MS2 predicts that H1 Li1 S1 (Ama2) (remark: doubtful: it includes the strain energy of another functional's geometry) has an energy of formation of -0.86 eV/atom. When H1 Li1 S1 (phase not stated) is measured, the formation enthalpy is -60.1 kcal/mol, or -0.869 eV/atom (298 K).

SevenNet-l3i5 (machine-learned potential) predicts that Au1 In1 Ni1 (P3m1) has an energy of formation of -0.07 eV/atom.

TASK gives AlSb (F-43m) a theoretical smallest direct gap of 3.011 eV. Experimentally, it has a smallest direct gap of 2.3 eV (300 K).

GW (G₀W₀@PBEsol) predicts that Hf1 O8 Ti1 Zr2 (P$\bar{4}$m2) (at 16 GPa) has a theoretical band gap of 4.06 eV.